Computed values

Task: estimate the transition-state theory on optB88-vdW//r²SCAN+rVV10 result for tetrakis(dimethylamido)hafnium adsorbed on a full inhibitor layer of butyltrihydroxysilane (bound by Si(nBu)(OH)3 + OH* → SiC4H11O3* + H2O; 4.2 per nm²) on a-HfO2 (6.7 OH/nm²) (1.19 nm² surface unit cell, gas-phase pressure of 10 Pa) (remark: not checked against measurements; one patch of a glass that a learned potential made; the reference layer relaxed to a lower form; with estimated vibrations).
Answer: log10(θ) at adsorption-desorption equilibrium for the intact molecule, 250 °C, reactions ignored -6.5

Task: estimate the transition-state theory on r²SCAN+rVV10 result for Mo(CO)6 adsorbed on a full inhibitor layer of N,N-dimethylaniline (bound by PhNMe2 → C8H10N* + ½ H2; 2.2 per nm²) on clean TiN(100) (1.78 nm² surface unit cell, gas-phase pressure of 10 Pa) (remark: not checked against measurements; with estimated vibrations).
Answer: log10(θ) at adsorption-desorption equilibrium for the intact molecule, 250 °C, reactions ignored -8.4

Q: What does transition-state theory on rev-vdW-DF2//r²SCAN+rVV10 give for tris(acetylacetonato)rhodium adsorbed on a full inhibitor layer of aniline (bound by aniline → C6H6N* + ½ H2; 1.9 per nm²), less one molecule per cell, on clean Ru(0001) surface (1.57 nm² surface unit cell, gas-phase pressure of 10 Pa) (remark: not checked against measurements; with estimated vibrations)?
A: The log10(θ) at adsorption-desorption equilibrium for the intact molecule, 250 °C, reactions ignored is -4.7.

Q: What does transition-state theory on HSE06-D3(BJ)//r²SCAN+rVV10 give for MoO2Cl2 adsorbed on a full inhibitor layer of (dimethylamino)dimethyl(octyl)silane (bound by SiMe2(nOct)(NMe2) + H* → SiC10H23* + C2H7N; 2.7 per nm²) on a-Al2O3 (7.2 OH/nm²) (1.11 nm² surface unit cell, gas-phase pressure of 10 Pa) (remark: not checked against measurements; one patch of a glass that a learned potential made; the slab has a lower form; with estimated vibrations)?
A: The log10(θ) at adsorption-desorption equilibrium for the intact molecule, 400 °C, reactions ignored is -7.6.

Q: What does transition-state theory on r²SCAN+rVV10 give for HfCl4 adsorbed on a full inhibitor layer of aniline (bound by aniline → aniline*; 1.3 per nm²) on clean Ir(111) surface (1.59 nm² surface unit cell, gas-phase pressure of 10 Pa) (remark: not checked against measurements; with estimated vibrations)?
A: The log10(θ) at adsorption-desorption equilibrium for the intact molecule, 250 °C, reactions ignored is 0.0.

Q: What does transition-state theory on r²SCAN+rVV10 give for (cyclopentadienyl)tris(dimethylamido)hafnium adsorbed on a full inhibitor layer of aniline (bound by aniline → C6H6N* + ½ H2; 2.7 per nm²), less one molecule per cell, on bare W(110) (1.48 nm² cell, gas at 10 Pa) (remark: not checked against measurements; its electronic state is in doubt; with estimated vibrations)?
A: The log10(θ) at adsorption-desorption equilibrium for the intact molecule, 250 °C, reactions ignored is -4.8.

Task: estimate the transition-state theory on ωB97M-V//r²SCAN+rVV10 result for tricarbonyl(trimethylenemethane)ruthenium adsorbed on a full inhibitor layer of phenol (bound by phenol → C6H5O* + H*; 1.7 per nm²), less one molecule per cell, on amorphous Si3N4 with surface densities of 4.3 NH2 and 4.3 NH per nm² (1.16 nm² surface unit cell, gas-phase pressure of 10 Pa) (remark: not checked against measurements; one patch of a glass that a learned potential made; the slab has a lower form; with estimated vibrations).
Answer: log10(θ) at adsorption-desorption equilibrium for the intact molecule, 250 °C, reactions ignored -6.6

Task: estimate the transition-state theory on r²SCAN+rVV10 result for triisobutylaluminium adsorbed on a full inhibitor layer of (dimethylamino)trimethylsilane (bound by SiMe3(NMe2) + H* → SiC3H9* + C2H7N; 0.7 per nm²) on methyl-terminated amorphous SiO2 with residual OH (2.8 Si-CH3 and 1.4 OH per nm²), a model of SiOCH (1.45 nm² surface unit cell, gas-phase pressure of 10 Pa) (remark: not checked against measurements; one patch of a glass that a learned potential made; the slab may have a lower form; with estimated vibrations).
Answer: log10(θ) at adsorption-desorption equilibrium for the intact molecule, 250 °C, reactions ignored -8.3

Task: estimate the transition-state theory on r²SCAN+rVV10 result for dicarbonyl(methylcyclopentadienyl)(nitrosyl)molybdenum adsorbed on amorphous MoO3 with 4.1 OH per nm² (a model of molybdenum's native oxide) (1.46 nm² cell, gas at 10 Pa) (remark: not checked against measurements; one patch of a glass that a learned potential made).
Answer: log10(θ) at adsorption-desorption equilibrium for the intact molecule, 250 °C, reactions ignored -4.5

Q: What does transition-state theory on r²SCAN+rVV10 give for MoCl5 adsorbed on a full inhibitor layer of butylphosphonic acid (bound by BuPO3H2 → PC4H10O3* + ½ H2; 5.4 per nm²) on bare Co(0001) (1.47 nm² cell, gas at 10 Pa) (remark: not checked against measurements; the adsorbed precursor is ionized, so this holds only at about one per cell; with estimated vibrations)?
A: The log10(θ) at adsorption-desorption equilibrium for the intact molecule, 400 °C, reactions ignored is -6.5.

Task: estimate the transition-state theory on optB88-vdW//r²SCAN+rVV10 result for pentakis(dimethylamido)tantalum adsorbed on a full inhibitor layer of aniline (bound by aniline → C6H6N* + ½ H2; 5.4 per nm²) on clean Cu(111) surface (1.48 nm² surface unit cell, gas-phase pressure of 10 Pa) (remark: not checked against measurements; with estimated vibrations).
Answer: log10(θ) at adsorption-desorption equilibrium for the intact molecule, 250 °C, reactions ignored -8.4

Task: estimate the transition-state theory on optB88-vdW//r²SCAN+rVV10 result for tetrakis(dimethylamido)hafnium adsorbed on a full inhibitor layer of butanethiol (bound by BuSH → C4H9S* + H*; 3.6 per nm²), less one molecule per cell, on clean CoSi2(111) terminated by a Si-Co-Si trilayer (1.10 nm² surface unit cell, gas-phase pressure of 10 Pa) (remark: not checked against measurements; with estimated vibrations).
Answer: log10(θ) at adsorption-desorption equilibrium for the intact molecule, 250 °C, reactions ignored -2.7

Task: estimate the transition-state theory on rev-vdW-DF2//r²SCAN+rVV10 result for MoO2Cl2 adsorbed on a full inhibitor layer of iodoethane (bound by EtI → C2H5* + I*; 2.6 per nm²) on clean Mo(110) surface (1.54 nm² surface unit cell, gas-phase pressure of 10 Pa) (remark: not checked against measurements; the inhibitors move aside, over an unknown barrier; with estimated vibrations).
Answer: log10(θ) at adsorption-desorption equilibrium for the intact molecule, 400 °C, reactions ignored 0.0

Q: What does transition-state theory on rev-vdW-DF2//r²SCAN+rVV10 give for H2O adsorbed on a full inhibitor layer of ethanol (bound by EtOH + OH* → C2H5O* + H2O; 5.7 per nm²) on wurtzite CoO(0001) with 5.7 bridging OH per nm² (a model of cobalt's native oxide) (1.40 nm² cell, gas at 10 Pa) (remark: r2SCAN+rVV10 missed its lab check on layers' densities and losses; includes a rearrangement of the surface; the reference surface relaxed to a lower form; this method nearly closes the oxide's gap)?
A: The log10(θ) at adsorption-desorption equilibrium for the intact molecule, 250 °C, reactions ignored is -6.3.